{"formula": "ZrCp(NMe2)3 adsorbed on α-quartz SiO2(0001) with 9.7 geminal silanols per nm²", "case": "coverage 0.70 per nm², intact", "xc": "r2SCAN+rVV10", "remark": "this method missed its lab check", "adsorption energy (negative if bound) [eV]": -0.87}